Calculated properties

r²SCAN gives He bound to the V vacancy in vanadium silicide VSi2 (space group #180) (He adjacent to 10 Si and 4 V) a QTAIM atomic charge q(He) of -0.11 e and a QTAIM atomic basin volume of He of 4.8 Å^3.